Computed values

Task: estimate the HSE06 result for Ce₂Mn₂SiGe (space group P4mm).
Answer: D(E) averaged from about 0.4 eV below to about 0.4 eV above E_F 0.729 states/eV per atom and excess enthalpy over a mechanical mixture of P4/nmm CeMnSi and P4/nmm CeMnGe 3.036 meV atom⁻¹

Task: estimate the PBEsol result for NbPtMo₂Se₈ (space group Pmm2).
Answer: D(E) averaged from about 0.4 eV below to about 0.4 eV above E_F 0.546 states/eV per atom

Q: What does PBEsol give for Sc₂ZrN₂ (space group Immm)?
A: The D(E) averaged from about 0.4 eV below to about 0.4 eV above E_F is 0.477 states/eV per atom.

Q: What does PBEsol give for AuLi (space group Pmma)?
A: The D(E) averaged from about 0.4 eV below to about 0.4 eV above E_F is 0.238 states/eV per atom and the frequency of the highest optical mode at Γ in the computed cell is 366.1 cm⁻¹.